Simulation summary

Task: estimate the PET-OMat-S (machine-learned potential) result for LaNi2ZnSi in No. 107 (remark: without LO-TO splitting).
Answer: highest phonon wavenumber at q = 0 (without LO–TO splitting) 349 1/cm

Q: What does SevenNet-l3i5 (machine-learned potential) give for Zn2SnGeO6 in No. 146 (remark: without LO-TO splitting)?
A: The highest phonon wavenumber at q = 0 (without LO–TO splitting) is 657 1/cm.

Q: What does GGA-PBE give for Mg2SnSiN4 in No. 82 (+1.6% uniaxial strain along [001], other dimensions held) (remark: without LO-TO splitting)?
A: The highest phonon wavenumber at q = 0 (without LO–TO splitting) is 737 1/cm.

Q: What does GGA-PBE give for PtGe in No. 216 (on the lattice of SnGe) (remark: without LO-TO splitting)?
A: The highest phonon wavenumber at q = 0 (without LO–TO splitting) is 114 1/cm.

Task: estimate the Stillinger-Weber (force field) result for Cd3HgSe2Te2 in No. 156 (remark: without LO-TO splitting).
Answer: highest phonon wavenumber at q = 0 (without LO–TO splitting) 245 1/cm

Q: What does PET-MAD-S 1.6 (machine-learned potential) give for dhcp Al (+0.75% shear strain between [1-100] and [11-20]) (remark: without LO-TO splitting)?
A: The highest phonon wavenumber at q = 0 (without LO–TO splitting) is 339 1/cm.

Task: estimate the GGA-PBE result for Ca2ScNbO6 in No. 123 (remark: without LO-TO splitting).
Answer: highest phonon wavenumber at q = 0 (without LO–TO splitting) 787 1/cm

Task: estimate the PET-OMat-S (machine-learned potential) result for SnMgTe2 in No. 166 (remark: without LO-TO splitting).
Answer: highest phonon wavenumber at q = 0 (without LO–TO splitting) 190 1/cm